First-principles data

[DFT (PBE)] VAu4 (I4/m, no. 87), biaxial ε∥ = -2.4%, (110) plane: net spin moment = 0.4 μB per atom; vs experiment: unstrained VAu4 (I4/m): saturation moment per atom 0.2 μB (approximate, one of several experimental values)
[DFT-LDA] manganese(II) metavanadate (C2/m, no. 12), 4 GPa: V/N = 10 Å³/atom
[DFT (PBEsol)] SrMnSbF (P4/nmm, no. 129), uniaxial strain ∥ [001]: -1.5%: mean lateral strain ε_lat = 0.495 %
[DFT (PBE)] Sc2Ga2P2SbAs (Pmm2): theoretical band gap Eg = 0.0 eV